1. tungsten telluride (WTe2), sheet, uniaxially strained by +3% along a shortest lattice vector: PBEsol electron effective mass 0.29 electron masses
2. magnesium zinc oxide (Mg6ZnO7) (space group R-3m), -0.5% isotropic strain within the (11-20) plane: PBE electron effective mass 0.43 electron masses
3. cubic BaO3Ti (space group Pm-3m): PBEsol electron effective mass 0.58 electron masses; vs lab value: BaO3Ti (P4mm): electron mass = 6.5 m_e
4. KMgSb (space group P4/nmm), -4.5% biaxial strain in the (001) plane, other dimensions held: PW91 (remark: doubtful: the result may have an error that comes from the set-up or the analysis) electron effective mass 0.32 electron masses
5. sodium lanthanum zirconium oxide (NaLaZr2O6) (space group P4/mmm), pressure: 12 GPa: r²SCAN electron effective mass 0.59 electron masses
6. lanthanum scandium iron oxide (LaSc2FeO6) (space group R3): PBEsol (remark: doubtful) electron effective mass 5.33 electron masses
7. scandium tantalum oxide (ScTaO4) (space group P-4m2): PBE (remark: doubtful) electron effective mass 0.67 electron masses
8. Al2AsIn2P3 (space group R3m): LAK electron effective mass 0.32 electron masses